TaNb2Tc3 [P4/mmm] by DFT-r2SCAN => imaginary part of the dielectric constant due to interband transitions at 0.5 eV 19, imaginary part of the dielectric constant due to interband transitions at 0.75 eV 15, imaginary part of the dielectric constant due to interband transitions at 1 eV 12, imaginary part of the dielectric constant due to interband transitions at 1.25 eV 14, imaginary part of the dielectric constant due to interband transitions at 1.5 eV 24, imaginary part of the dielectric constant due to interband transitions at 2 eV 51
ScBC [Immm] by DFT-r2SCAN => imaginary part of the dielectric constant due to interband transitions at 0.5 eV 56, imaginary part of the dielectric constant due to interband transitions at 0.75 eV 40, imaginary part of the dielectric constant due to interband transitions at 1 eV 30, imaginary part of the dielectric constant due to interband transitions at 1.25 eV 30, imaginary part of the dielectric constant due to interband transitions at 1.5 eV 24, imaginary part of the dielectric constant due to interband transitions at 2 eV 18
Y2Rh2Zn3 [C2/m] by DFT-r2SCAN => imaginary part of the dielectric constant due to interband transitions at 3 eV 12, imaginary part of the dielectric constant due to interband transitions at 5 eV 6.3
HfCu2 [I4/mmm] by DFT-r2SCAN => imaginary part of the dielectric constant due to interband transitions at 3 eV 12, imaginary part of the dielectric constant due to interband transitions at 5 eV 12
Au3GaBi2 [Imm2] by DFT-r2SCAN => imaginary part of the dielectric constant due to interband transitions at 0.5 eV 77, imaginary part of the dielectric constant due to interband transitions at 0.75 eV 57, imaginary part of the dielectric constant due to interband transitions at 1 eV 52, imaginary part of the dielectric constant due to interband transitions at 1.25 eV 58, imaginary part of the dielectric constant due to interband transitions at 1.5 eV 47, imaginary part of the dielectric constant due to interband transitions at 2 eV 26
AgZnIn4 [P4/mmm] by DFT-r2SCAN => imaginary part of the dielectric constant due to interband transitions at 0.5 eV 85, imaginary part of the dielectric constant due to interband transitions at 0.75 eV 40, imaginary part of the dielectric constant due to interband transitions at 1 eV 32, imaginary part of the dielectric constant due to interband transitions at 1.25 eV 47, imaginary part of the dielectric constant due to interband transitions at 1.5 eV 63, imaginary part of the dielectric constant due to interband transitions at 2 eV 18
ZrPd4Au3 [I4/mmm] by DFT-r2SCAN => imaginary part of the dielectric constant due to interband transitions at 3 eV 17, imaginary part of the dielectric constant due to interband transitions at 5 eV 6.2
TmCoSi2 [Cmcm] by DFT-r2SCAN => imaginary part of the dielectric constant due to interband transitions at 3 eV 12, imaginary part of the dielectric constant due to interband transitions at 5 eV 9.5
BaPtAuBi2 [P21/m] by r²SCAN+rVV10 => imaginary part of the dielectric constant due to interband transitions at 0.5 eV 61, imaginary part of the dielectric constant due to interband transitions at 0.75 eV 48, imaginary part of the dielectric constant due to interband transitions at 1 eV 25, imaginary part of the dielectric constant due to interband transitions at 1.25 eV 18, imaginary part of the dielectric constant due to interband transitions at 1.5 eV 21, imaginary part of the dielectric constant due to interband transitions at 2 eV 15
Ca3LaIn2 [Pmc21] by DFT-r2SCAN => imaginary part of the dielectric constant due to interband transitions at 3 eV 7.2, imaginary part of the dielectric constant due to interband transitions at 5 eV 4.3
Y5Rh2Sb [I4/mcm] by DFT-r2SCAN => imaginary part of the dielectric constant due to interband transitions at 3 eV 13, imaginary part of the dielectric constant due to interband transitions at 5 eV 7.4
Ag3SeS [C2/m] by DFT-r2SCAN => imaginary part of the dielectric constant due to interband transitions at 3 eV 3.6, imaginary part of the dielectric constant due to interband transitions at 5 eV 7.2
Sc2MgSn3 [C2/c] by DFT-r2SCAN => imaginary part of the dielectric constant due to interband transitions at 3 eV 16, imaginary part of the dielectric constant due to interband transitions at 5 eV 8.4
ordered Hf0.5Zr0.5Ge [R-3m] by DFT-r2SCAN => imaginary part of the dielectric constant due to interband transitions at 3 eV 15, imaginary part of the dielectric constant due to interband transitions at 5 eV 11
YbAuIn2 [Cmcm] by DFT-r2SCAN => imaginary part of the dielectric constant due to interband transitions at 0.5 eV 84, imaginary part of the dielectric constant due to interband transitions at 0.75 eV 46, imaginary part of the dielectric constant due to interband transitions at 1 eV 32, imaginary part of the dielectric constant due to interband transitions at 1.25 eV 32, imaginary part of the dielectric constant due to interband transitions at 1.5 eV 26, imaginary part of the dielectric constant due to interband transitions at 2 eV 23
ZrSiSb [P4/nmm] by DFT-r2SCAN => imaginary part of the dielectric constant due to interband transitions at 3 eV 22, imaginary part of the dielectric constant due to interband transitions at 5 eV 17
Mn2Co4GaSi [R-3m] by DFT-r2SCAN => imaginary part of the dielectric constant due to interband transitions at 3 eV 26, imaginary part of the dielectric constant due to interband transitions at 5 eV 7.3
Ti2Rh3Ir3 [Pmmm] by DFT-r2SCAN => imaginary part of the dielectric constant due to interband transitions at 0.5 eV 43, imaginary part of the dielectric constant due to interband transitions at 0.75 eV 33, imaginary part of the dielectric constant due to interband transitions at 1 eV 42, imaginary part of the dielectric constant due to interband transitions at 1.25 eV 45, imaginary part of the dielectric constant due to interband transitions at 1.5 eV 28, imaginary part of the dielectric constant due to interband transitions at 2 eV 43
V2ReSi [Ama2] by DFT-r2SCAN => imaginary part of the dielectric constant due to interband transitions at 0.5 eV 47, imaginary part of the dielectric constant due to interband transitions at 0.75 eV 40, imaginary part of the dielectric constant due to interband transitions at 1 eV 43, imaginary part of the dielectric constant due to interband transitions at 1.25 eV 36, imaginary part of the dielectric constant due to interband transitions at 1.5 eV 36, imaginary part of the dielectric constant due to interband transitions at 2 eV 34
SnSbAs [P3m1] by r²SCAN+rVV10 => imaginary part of the dielectric constant due to interband transitions at 0.5 eV 105, imaginary part of the dielectric constant due to interband transitions at 0.75 eV 90, imaginary part of the dielectric constant due to interband transitions at 1 eV 47, imaginary part of the dielectric constant due to interband transitions at 1.25 eV 34, imaginary part of the dielectric constant due to interband transitions at 1.5 eV 27, imaginary part of the dielectric constant due to interband transitions at 2 eV 13
Ni2AuAl2 [P4/mbm] by DFT-r2SCAN => imaginary part of the dielectric constant due to interband transitions at 3 eV 14, imaginary part of the dielectric constant due to interband transitions at 5 eV 9.2
La6PdAg [I4/mmm] by DFT-r2SCAN => imaginary part of the dielectric constant due to interband transitions at 3 eV 8.9, imaginary part of the dielectric constant due to interband transitions at 5 eV 4.9
Y3Zn4Sn2 [C2/m] by DFT-r2SCAN => imaginary part of the dielectric constant due to interband transitions at 3 eV 13, imaginary part of the dielectric constant due to interband transitions at 5 eV 8.9
BaPdAuSb2 [P21/m] by r²SCAN+rVV10 => imaginary part of the dielectric constant due to interband transitions at 0.5 eV 78, imaginary part of the dielectric constant due to interband transitions at 0.75 eV 48, imaginary part of the dielectric constant due to interband transitions at 1 eV 25, imaginary part of the dielectric constant due to interband transitions at 1.25 eV 16, imaginary part of the dielectric constant due to interband transitions at 1.5 eV 11, imaginary part of the dielectric constant due to interband transitions at 2 eV 11